First-principles data

We ran rev-vdW-DF2 on gaseous Mg(C5H5)2 (from the crystal with space group P21/c, 2 formula units per primitive cell, hypothetical packing copied from the Fe analogue) and found that its lowest harmonic wavenumber is 7 cm⁻¹.